monoclinic Hf4S (P2/c) / r2SCAN / absorption of a small sphere in water (400 to 700 nm): 14 μm²/μm³ / absorption of a small sphere in water (700 to 1350 nm): 4.1 μm²/μm³
tetragonal Sr2Pt4InSb3 (P-4m2) / r2SCAN / absorption of a small sphere in water (400 to 700 nm): 26 μm²/μm³ / absorption of a small sphere in water (700 to 1350 nm): 7.7 μm²/μm³